Computed values

HSE06 (partly with r2SCAN force constants) + T-matrix and Boltzmann transport gives W incorporated on the Ga sublattice (W_Ga) in β-gallium oxide in C2/m, monoclinic (Ga(oct) site, q = +2, 1 unpaired electron, phonon scattering by free carriers omitted, 1×10^20 cm^-3 defects, orientation-averaged) (remark: the same calculation in r2SCAN missed its lab check on dopants that give free carriers; leaves out scattering by the defect's spin or reorientation) a lattice thermal conductivity at 300 K (with only the defect's mass change) of 13.9 W/(m K).